Simulation summary

wurtzite Zn0.67Mg0.33O:Si with 2.08% cation-site substitution and 2.08% of cation sites vacant for charge compensation, stress-free, one quasi-random Zn30Mg16SiO48 cell
functional: HSE06 hybrid DFT
remark: not checked against measurements
unit-cell parameter a: 3.256 angstrom
lattice constant c: 5.171 angstrom